{"compound": "reaction RuClBr₃⁺(g) → RuBr₃⁺(g) + Cl(g)", "method": "ωB97M-V//ωB97X-D3(BJ)", "remark": "not checked against measurements; a ground state's spin is unsure", "energy of dissociation at 0 K [eV]": 2.38}
{"compound": "Si-doped tetragonal ZrO₂ (P42/nmc) with 6.25% of the cation sites substituted", "system": "lattice-matched to the polar phase's (001) plane under 0% biaxial strain, own minimum-energy orientation, cation disorder from a single Zr₃₀Si₂O₆₄ SQS", "method": "r2SCAN+rVV10", "remark": "not checked against measurements; the tetragonal cell is distorted, and is tetragonal only on average", "calculated VBM–CBM gap (counting any defect levels) [eV]": 4.7}
{"compound": "4H-CSi", "system": "H–P defect pair (Hᵢ–P_{Si}), Si(h) site, total magnetization 1 μ_B (q = +1) and 0 μ_B (q = 0), metastable structure at q = +1", "method": "HISS + one-dimensional multiphonon theory with HSE06 coupling", "remark": "one charge is never the lowest (negative U); such values missed their lab check badly, and real capture can be far faster", "hole-capture cross section of the 0 charge state at 300 K, direct multiphonon process [cm²]": 9.4e-16}
{"compound": "Mo(110) with 14.3 × 10¹⁴ F atoms/cm² adsorbed onto its 0.5 ML (2×1) phase of threefold-hollow O", "system": "removal of one surface atom as MoO2F2(g), surface area of 1.12 nm² per cell", "method": "r2SCAN+rVV10", "remark": "not checked against measurements; a rebuilt layer, which a real surface needn't reach; an upper bound", "E_removal (easiest site found, any ligands from the surface) [eV]": 4.55}
{"compound": "a free-standing (112) film of 8 cation layers cut from tetragonal (P42/nmc) HfO2", "system": "indexed on a 3.6 × 3.6 × 5.2 Å cell, with 1 × (O replaced by 2 F) on each face per 36 Å² cell", "method": "r2SCAN+rVV10", "remark": "not checked against measurements; it may have no barrier to the lower form; only metastable; the k-mesh can miss a band edge", "depth of the bulk conduction band minimum below the mean vacuum level of the two faces [eV]": 3.95}
{"compound": "As-doped 2H-WSe₂ (P63/mmc) with 1% of Se sites substituted (3.2×10²⁰ cm⁻³)", "system": "bulk layered material, ordered neutral dopants, lattice constants fixed at pristine r2SCAN+rVV10 values, SOC neglected", "method": "r2SCAN on r2SCAN+rVV10 geometries", "remark": "not checked against measurements; the sampled k-points may miss some valleys", "VBM position above E_F [eV]": 0.177, "E_C − E_F [eV]": 1.284}
{"compound": "W", "space_group": "Im-3m", "system": "free-standing 0.63 nm thick (100) film, 4 atomic layers", "method": "PBEsol + non-self-consistent spin-orbit coupling on rescaled r2SCAN geometries", "remark": "functionals differ widely on its moments", "g(E_F), electronic density of states per atom at the Fermi level [states/(eV atom)]": 1.41}
{"compound": "amorphous SiO₂ surface with an OH density of 4.1 nm⁻²", "system": "reaction O-[C4H12NSi]* + HfCl4 → O-HfCl3* + [C4H12NSi]Cl at a full inhibitor layer of bis(dimethylamino)dimethylsilane (bound by SiMe2(NMe2)2 + H* → SiC4H12N* + C2H7N; 2.1 per nm²), A = 1.45 nm², P = 10 Pa", "method": "transition-state theory on r2SCAN+rVV10", "remark": "not checked against measurements; from a constrained structure, not a true saddle; one patch of a glass that a learned potential made; other bonds change too; the slab has a lower form; with estimated vibrations", "log10 of the net turnover frequency in s⁻¹ at 150 °C, neglecting competing reactions": -3.8, "log10 of the net turnover frequency in s⁻¹ at 250 °C, neglecting competing reactions": -3.2, "log10 of the net turnover frequency in s⁻¹ at 350 °C, neglecting competing reactions": -2.8}
{"compound": "alpha-Al₂O₃", "system": "H–Ga defect pair (Hᵢ–Ga_{Al}), charge +1, atom: Ga with 6 O at 1.86 to 2.28 Å, part of the defect", "method": "HSE06 ΔSCF on r2SCAN geometries", "remark": "such values missed their lab check, which had only other elements", "Ga 2p BE shift referenced to the gallium-on-aluminum defect with charge 0 [eV]": 0.70}
{"compound": "Si0.5Ge0.5(100), with OH on each dimer's Si and H on its Ge, on alternate sides of the row", "system": "band of the Si-O stretch of OH bonded to Si (mixed with the bend of OH bonded to Si; motion of the slab's own bonds; the lower in wavenumber of 2 such; 4 modes per cell), in-plane cell area of 1.2 nm²", "method": "r2SCAN+rVV10", "remark": "not checked against measurements; this method's intensities are noisy on Si and Ge, and weak ones by twofold or more; one random arrangement of the alloy", "infrared band strength per cell for out-of-plane polarisation [km/mol]": 310}
{"compound": "Ru(0001) with one Ru atom 2.1 Å below the surface replaced by Mo", "method": "rev-vdW-DF2", "height of Mo relative to the top atomic plane of the clean surface [Å]": -2.01, "Δr(Mo) relative to the lattice site [Å]": 0.04, "shortest d(Mo–Ru) [Å]": 2.58, "Bader charge on Mo [e]": 0.82, "largest atomic displacement in the host lattice [Å]": 0.03}
{"compound": "cyclo[CH₂CH₂CHCHCH]* → CpH* + H* on Ir(211)", "method": "rev-vdW-DF2", "remark": "not checked against measurements", "reaction energy with each species adsorbed separately [eV]": -0.79}
{"compound": "reaction SiC* → C* + Si* on Si-terminated TaSi2(10-12)", "method": "RPBE//rev-vdW-DF2", "remark": "not checked against measurements; the surface itself rearranges", "reaction energy with each species adsorbed separately [eV]": 0.92}
{"compound": "isolated neutral As–Tl diatomic system", "system": "b = 0 trajectory on the lowest electronic state found, as a function of relative translational energy", "method": "scalar-relativistic LDA", "remark": "not checked against measurements", "internuclear separation at closest approach for E = 300 eV [Å]": 0.935, "internuclear separation at closest approach for E = 1000 eV [Å]": 0.694, "internuclear separation at closest approach for E = 3000 eV [Å]": 0.509}
{"compound": "the aqueous cleavage of the Si-C bond of Si(OSiH3)(OH)2-CH3 (a cluster model of a low-k organosilicate) by acid hydrolysis with H3O⁺", "system": "3 further explicit waters, etchant at 1 mol/L, dissociative path", "method": "ωB97M-V/SMD//B3LYP-D4", "remark": "this method missed its lab check; the change with temperature is unreliable; probably too high, as the hydronium must stay beside the bond", "largest free energy barrier at 80 °C measured from the reactants or any preceding minimum [kJ/mol]": 188.3, "log₁₀(k_TST/s⁻¹) per bond (80 °C, [etchant] = 1 M)": -15.0, "largest free energy barrier at 160 °C measured from the reactants or any preceding minimum [kJ/mol]": 204.0, "log₁₀(k_TST/s⁻¹) per bond (160 °C, [etchant] = 1 M)": -11.6}
{"compound": "clean (111) surface of copper", "system": "reaction MoCl5 → MoCl4* + Cl* at a full inhibitor layer of 3-hexyne (bound by hexyne → C6H9* + ½ H2; 2.7 per nm²), A = 1.48 nm² per cell", "method": "rev-vdW-DF2//r2SCAN+rVV10", "remark": "not checked against measurements; the inhibitors move aside, over an unknown barrier", "energy change of reaction from isolated reactants to adsorbed products [eV]": -1.74}
{"compound": "non-crystalline InGaZnO₄", "system": "O atom (bonded to 2 Ga and 1 Zn; 2.84 Å from the defect) at an O vacancy holding one H (charge +1; as H on metal; the missing O was bonded to 2 Ga and 1 Zn; nearest metals Ga at 1.9 Å, Zn at 2.4 Å, Ga at 2.9 Å, Ga at 3.0 Å and In at 3.5 Å)", "method": "HSE06 on r2SCAN geometries", "remark": "such values missed their lab check; a learned potential made the glass", "¹⁷O NMR quadrupolar coupling parameter C_Q [MHz]": 5.85}
{"compound": "wurtzite GaN with Ca on 25% of the cation sites and Hf on 25% of the cation sites", "system": "stress-free, one quasi-random Ga24Ca12Hf12N48 cell", "method": "r2SCAN+rVV10", "volume per cation [Å^3]": 27.23, "lattice constant ratio (c/a)": 1.531, "mean wurtzite internal parameter u": 0.3943}
{"compound": "Cu3Au-type HfIr₃", "system": "cell and coordinates from the r²SCAN meta-GGA", "method": "LAK + Boltzmann transport with a constant mean free path", "remark": "the same calculation in r2SCAN missed its lab check", "apparent carrier density 1/(e·abs(⟨R_H⟩)) at 295 K [×10²² cm⁻³]": 3.30, "μ_H/λ at 295 K (mean free path λ in nm) [cm²/(V s)]": 2.13}
{"compound": "an isolated pair of neutral Cl and Ta atoms", "system": "lowest electronic state found", "method": "scalar-relativistic r2SCAN", "highest occupied molecular orbital energy at a separation of 1.3 Å [eV]": -4.05, "highest occupied molecular orbital energy at a separation of 1.4 Å [eV]": -3.73, "highest occupied molecular orbital energy at a separation of 1.5 Å [eV]": -3.61, "highest occupied molecular orbital energy at a separation of 1.6 Å [eV]": -3.62, "highest occupied molecular orbital energy at a separation of 1.8 Å [eV]": -3.83, "highest occupied molecular orbital energy at a separation of 2 Å [eV]": -3.57}
{"compound": "a free-standing (110) film of 4 cation layers cut from α-PbO2-type (Pbcn) TiO2", "system": "indexed on a 4.5 × 5.5 × 4.9 Å cell, bare", "method": "LDA on r2SCAN+rVV10 geometries", "remark": "not checked against measurements", "surface energy per unit area (mean of both faces) [J m⁻²]": 1.2, "magnitude of the vacuum-level step across the film [eV]": 0.00}
{"compound": "gaseous SiH2(PMe3)", "system": "name: dihydrido(trimethylphosphine)silicon", "method": "ωB97X-D3(BJ)", "centre-to-ligand Si–H distance [Å]": 1.528, "silicon–phosphorus distance [Å]": 2.261, "∠H–Si–H [deg]": 95, "H–Si–P angle [deg]": 87}
{"compound": "rock salt Al0.67Sc0.33N with Mg on 2.08% of the cation sites and O on 2.08% of the anion sites", "system": "stress-free, one quasi-random Al31Sc16MgN47O cell", "method": "r2SCAN+rVV10", "remark": "this method missed its lab check", "energy relative to the wurtzite phase [meV per formula unit]": 94.0}
{"compound": "isolated neutral Ba–Hg diatomic system", "system": "lowest electronic state identified", "method": "scalar-relativistic r2SCAN", "highest occupied molecular orbital energy at a separation of 2.6 Å [eV]": -2.93, "highest occupied molecular orbital energy at a separation of 2.8 Å [eV]": -2.80, "highest occupied molecular orbital energy at a separation of 3 Å [eV]": -2.67, "highest occupied molecular orbital energy at a separation of 3.25 Å [eV]": -2.94, "highest occupied molecular orbital energy at a separation of 3.5 Å [eV]": -3.02}
{"compound": "Ge-doped ZnO (P63mc, 6.25% of Zn sites substituted, 2.6×10²¹ cm⁻³)", "system": "periodic charge-neutral doping, pristine r2SCAN lattice constants, SOC not included", "method": "TASK on r2SCAN geometries", "remark": "not checked against measurements", "E_V(doped) − E_V(undoped) with the host cores aligned [eV]": 0.180, "spectral weight retained by the valence band edge [%]": 61, "Ge character of the VBM [%]": 0.0}
{"compound": "ethylenediamine-assisted Si–O hydrolysis step in the aqueous etching of SiO₂ (modeled by the SiF₃-OSiH₃ cluster)", "system": "1 M etchant, 3 more waters treated explicitly, associative channel, distinct from the lowest-lying path found", "method": "LC-ωPBE-D3(BJ)/SMD//B3LYP-D4", "remark": "this method missed its lab check; rough, as a constrained structure stands in for a saddle", "largest free energy barrier at 25 °C measured from the reactants or any preceding minimum [kJ/mol]": 40.4}
{"compound": "H_i near the a-HfO₂/a-SiO₂ interface", "system": "on the a-SiO₂ side, 0.5 Å from interface 2, bonds: 1 O at charge +1, 1 Si at charge -1", "method": "r2SCAN", "remark": "one site in one model; shallow levels aren't counted", "stable defect charge at E_F − E_V = 0, with E_V that of a-HfO₂ [e]": 1, "stable charge q with the Fermi energy at the amorphous HfO₂ conduction-band edge [e]": -1}
{"compound": "reaction Mo(N(CH3)2)4* + H* → Mo(N(CH3)2)3* + HN(CH3)2* on Mo/N-terminated β-Mo2N(001)", "method": "harmonic transition-state theory on rev-vdW-DF2", "remark": "this method missed its lab check on barriers; a lower path, on which other bonds change too, may exist", "log10 of the site-normalized forward rate constant in s⁻¹ at unit coverages, 200 °C": 0.7, "log10 of the site-normalized forward rate constant in s⁻¹ at unit coverages, 300 °C": 3.0, "log10 of the site-normalized forward rate constant in s⁻¹ at unit coverages, 400 °C": 4.6, "log10 of the reverse rate constant in s⁻¹ at 300 °C, per site at unit coverages": -8.7}
{"compound": "amorphous Si3N4 with 4.3 NH2 and 4.3 NH per nm²", "system": "reaction [C3H4F3S]* + MoCl5 → Cl* + [C3H4F3S]MoCl4 at a full inhibitor layer of CF3C2H4SH (bound by CF3C2H4SH + NH2* → C3H4SF3* + NH3; 3.4 per nm²), 1.16 nm² cell", "method": "rev-vdW-DF2//r2SCAN+rVV10", "remark": "not checked against measurements; its edge-sharing tetrahedra may be unusually reactive; one patch of a glass that a learned potential made; the separated products may be too high; the slab has a lower form", "reaction energy including product desorption, relative to the separated reactants [eV]": -0.37}
{"compound": "(100)-oriented β-ZrF₄ surface", "system": "ligand transfer F* + SiCl4 → Cl* + SiFCl3, which hands Cl to a top Zr atom (originally bonded to 6 F), surface area of 1.54 nm² per cell", "method": "RPBE//r2SCAN+rVV10", "remark": "not checked against measurements; the product has a lower form", "reaction energy at infinite separation of both reactants and products [eV]": 0.32, "reaction energy of the product desorption step [eV]": -0.38}
{"compound": "atomic F adsorbed on bare AlN(10-10)", "system": "coverage 1.08 per nm²", "method": "RPBE-D3//r2SCAN+rVV10", "remark": "not checked against measurements", "E_slab+ads − E_slab − E_ads,free [eV]": -4.51, "E(adsorbate/surface) − E(surface) − ½E(F₂) [eV]": -3.53}
{"compound": "monoclinic ZrO₂(1̄11), hydroxylated (4.5 bridging OH per nm²)", "system": "reaction O-H* + SiMe2(NMe2)2 → O-SiMe2(NMe2)* + HNMe2 (SiMe2(NMe2)2 = bis(dimethylamino)dimethylsilane), A = 1.33 nm², P = 10 Pa", "method": "transition-state theory on optB88-vdW//r2SCAN+rVV10", "remark": "r2SCAN+rVV10 missed its lab check on sticking probabilities; includes a rearrangement of the surface", "log10 of the net turnover frequency in s⁻¹ at 150 °C, neglecting competing reactions": 3.0, "log10 of the net turnover frequency in s⁻¹ at 250 °C, neglecting competing reactions": 2.2, "log10 of the net turnover frequency in s⁻¹ at 350 °C, neglecting competing reactions": 1.3, "log10 of the net turnover frequency in s⁻¹ at 450 °C, neglecting competing reactions": 0.7}